First-principles data

Compound  Space group  Case  Method  Minimum optical phonon frequency ω_min at the Γ point (imaginary modes negative) [cm⁻¹]
monoclinic Sc4TiVNi6  C2/m, monoclinic  on the lattice of Sc4TiVPd6  r2SCAN meta-GGA  -83.06